| formula | symmetry | system | functional | remark | result |
|---|---|---|---|---|---|
| titanium disilicide | Cmcm, #63 | Al replacing Si, energetically preferred site among the inequivalent ones | DFT (r2SCAN) | not checked against measurements | defect formation energy of dissolved Al, chemical potentials fixed by bulk Al and bulk Si -0.12 eV |
| tantalum nitride | P-62m, #189 | Rh replacing Ta, most favorable crystallographically distinct site, rich conditions limited only by the pure elements or spontaneous vacancies, no other intermetallics or compounds included | DFT (r2SCAN) | not checked against measurements; may not be converged with the cell's size | heat of solution of bulk rhodium at the Ta-rich limit 3.38 eV; heat of solution of bulk rhodium at the N-rich limit 0.68 eV |
| Mo2C | Pbcn | interstitial Os | optB86b-vdW on r²SCAN geometries | not checked against measurements | solution energy of Os relative to bulk Os 6.05 eV |
| amorphous NbN with one added Ge atom | - | seeded in the largest open-volume sites and relaxed, site-averaged | PBEsol on r²SCAN geometries | not checked against measurements; a learned potential made the glass; the glass settled further at some sites | solution energy relative to bulk Ge 0.81 eV |
| Hf dissolved interstitially in amorphous silicon nitride SiN:H with 20% H | - | charge state q = 0, lowest-energy site per supercell, averaged over supercells | DD-PBE0 on r²SCAN geometries | not checked against measurements; the glass is a bond-switching model; the glass settled further in some cells | E_sol (ref. free Hf atom) -6.80 eV |
| tungsten carbide | P-6m2, #187 | Be replacing W | optB86b-vdW on r²SCAN geometries | not checked against measurements; may not be converged with the cell's size | defect formation energy of dissolved Be, chemical potentials fixed by bulk Be and bulk W 4.57 eV |
| tantalum disilicide | P6222, #180 | In in an interstitial position | PBEsol on r²SCAN geometries | not checked against measurements; it pushes an atom of Si off its site | solution energy of In relative to bulk In 5.77 eV |
| amorphous Ni50Ta50 with one added Ag atom | - | seeded in the largest open-volume sites and relaxed, site-averaged | DFT (r2SCAN) | not checked against measurements; a learned potential made the glass | solution energy relative to bulk Ag 1.64 eV; solution energy at the saddle point of the lowest-barrier hop, relative to bulk Ag 3.50 eV |